amorphous indium gallium oxide with an atomic In:Ga ratio of 1:1, Ga atom (bonded to 4 O; 3.64 Å from the defect) at an O vacancy holding one H (charge +1; as H on metal; the missing O was bonded to 1 In and 2 Ga; nearest metals Ga at 1.7 Å, In at 2.2 Å, Ga at 2.8 Å, In at 3.4 Å and Ga at 3.6 Å) / HSE06 on r²SCAN geometries (remark: such values missed their lab check; a learned potential made the glass; includes a lasting rearrangement of the glass; the sign means little, as η is near 1) / ⁷¹Ga NMR quadrupolar coupling parameter C_Q: 23.1 MHz
hydroxylated monoclinic ZrO2(-111), with 4.5 bridging OH per nm², reaction MoCl5 → MoCl4* + Cl* at a full inhibitor layer of aniline (bound by aniline + OH* → C6H6N* + H2O; 2.3 per nm²), less one molecule per cell,, 1.33 nm² cell / optB88-vdW//r²SCAN+rVV10 (remark: not checked against measurements) / transition-state energy relative to the separated reactants: -1.88 eV / reaction barrier from the adsorbed state: 0.51 eV / ΔETS = ETS(with inhibitor) − ETS(without inhibitor), best site on each surface: 0.84 eV / energy of the adsorbed products relative to the separated reactants: -2.48 eV
(001)-(2×1) surface of Si, clean away from the reaction site, reaction BCl* → B* + Cl* (decomposition of an adsorbed fragment; the group's Cl moves to a surface Si atom that is bonded to its site) bridging neighbouring atoms of two dimers in one row (Si and Si), in-plane supercell area 2.36 nm² / rev-vdW-DF2//r²SCAN+rVV10 (remark: r2SCAN+rVV10 missed its lab check on barriers; a state with two lone dangling bonds may have a lower, spin-polarized form; the surface rearranged as it relaxed) / Ea: 1.09 eV / reverse activation energy: 1.08 eV
BPSG dielectric containing three boron and two phosphorus atoms per 14 silicon atoms (represented by Si28B6P4O75), reaction P=O + NH3 → P(NH2)-OH of one molecule with one P=O bond, on average for 3 bonds taken as representative / rev-vdW-DF2 on r²SCAN+rVV10 geometries (remark: the same calculation in r2SCAN+rVV10 missed its lab check on reaction energies; the glass is a bond-switching model) / E(product) − E(empty glass) − E(free molecule): 0.73 eV
In-Ga-Zn oxide (amorphous, 1:1:4 metal atomic ratio), Zn atom (bonded to 4 O; 2.28 Å from the defect) at an O vacancy holding two H (charge +2; as one H on metal and a hydroxyl; the missing O was bonded to 4 Zn; nearest metals Zn at 2.0 Å, Zn at 2.3 Å, Zn at 2.3 Å, Zn at 2.3 Å and Zn at 3.5 Å) / r²SCAN (remark: not checked against measurements; a learned potential made the glass; without the cell's charged background, about 0.2 eV higher per unit of positive charge; with the core hole its sign may differ) / Zn 1s binding energy shift without final-state effects, relative to the Zn average in the defect-free film: 0.60 eV / ΔEB(Zn 1s, initial state) with respect to the same site in the defect-free cell: 0.61 eV
superlattice built from repeated rutile TiO2/ZrO2 (100) bilayers, 3 + 1 cation layers per period, relaxed at zero stress, P2 / r²SCAN+rVV10 (remark: not checked against measurements) / ECN of Zr: 6 / maximum deviation of zirconium from its ideal crystallographic position: 0.01 Å / maximum deviation of oxygen from its ideal crystallographic position: 0.11 Å
wurtzite GaN (space group P6_3mc), missing Ga atom complexed with B substituting for Ga, charge 0, spin 3/2, about C1 symmetry, nucleus: N with 1 B at 1.60 Å and 2 Ga at 1.99 to 2.00 Å, with the most spin / HSE / ¹⁴N isotropic hyperfine coupling constant: 12.0 MHz / ¹⁴N anisotropic hyperfine constant b (A∥ = a + 2b): 12.9 MHz / quadrupolar coupling constant CQ for nitrogen-14: 3.68 MHz / quadrupolar asymmetry parameter ηQ: 0.33 / atomic spin population (Voronoi partitioning): 0.834 electrons / l = 0 projected spin population in the atom's PAW sphere: 0.023 electrons
Ni substituting for one Si atom at a depth of 1.9 Å in Si-terminated PtSi(011), lattice constants ordered b < a < c / rev-vdW-DF2 (remark: metastable, as a structure with a displaced host atom lies lower) / vertical offset of Ni above the highest atoms of the clean substrate: -2.01 Å / shift of Ni from its lattice site: 0.29 Å / Ni–Si nearest-neighbour distance: 2.26 Å / Ni–Pt nearest-neighbour distance: 2.55 Å / QTAIM charge of Ni: -0.03 e / max. host atom displacement: 0.59 Å